initially clean monoclinic HfO2(-111) with 3.1 O per nm² each replaced by 2 Cl, 1.31 nm² surface cell
functional: r²SCAN+rVV10
mean Bader charge (added Cl bonded to 2 Hf): -0.68 e
mean Cl-Hf bond length (added Cl bonded to 2 Hf): 2.632 Å